compound & symmetry & system & experiment & functional & remark & theoretical band gap [eV] \\
\hline
Al$_2$S$_3$ & #44 & - & Al2S3 (P61): band gap = 4.1 eV & DSH & - & 3.73 \\
Ni$_9$CuAg$_2$ & #12 & - & - & HSEsol & doubtful: the cell isn't fully relaxed & 0.00 \\
GaAl$_2$P$_3$ & #156 & +3% uniaxial deformation along [0001], cell otherwise fixed & - & GW (G₀W₀@PBE) & - & 2.10 \\
Mg2Zn2Se3Te & Pm & - & - & mBJ & - & 2.64 \\